[r2SCAN meta-GGA] orthorhombic Ca2GaN (Cmcm): compression modulus = 51 GPa
[r2SCAN+rVV10] tetragonal LaMgSb2 (P4/nmm): compression modulus = 55 GPa
[r2SCAN meta-GGA] tetragonal NiAu2Zn5 (I4/mmm): compression modulus = 130 GPa
[r2SCAN+rVV10] rhombohedral USb (R-3m): compression modulus = 63 GPa [expt.: USb (6-coordinated, Fm-3m): bulk modulus 62 GPa]
[r2SCAN+U] MnV(PO4)2 (P1): compression modulus = 137 GPa
[r2SCAN meta-GGA] monoclinic TiPt2Cu2 (C2/m): compression modulus = 207 GPa
[r2SCAN+rVV10] La4SbTe3 (I4/mmm): compression modulus = 60 GPa
[r2SCAN+rVV10] 2H-VS2: compression modulus = 49 GPa
[r2SCAN meta-GGA] orthorhombic HfZr6Nb (Amm2): compression modulus = 102 GPa
[r2SCAN meta-GGA] hexagonal Mg2PtAl3 (P6_3/mmc): compression modulus = 102 GPa
[r2SCAN meta-GGA] hexagonal SrPdCu (P-6m2): compression modulus = 61 GPa
[r2SCAN meta-GGA] triclinic Cu7Ag (P-1): compression modulus = 152 GPa
[r2SCAN meta-GGA] orthorhombic FeB2 (Pmmn): compression modulus = 278 GPa
[r2SCAN meta-GGA] rhombohedral Cu3Co3S8 (R-3m): compression modulus = 115 GPa
[r2SCAN meta-GGA] tetragonal VFePd6 (P4/mmm): compression modulus = 187 GPa
[r2SCAN meta-GGA] hexagonal Sr2IrIn3 (P6_3/mmc): compression modulus = 62 GPa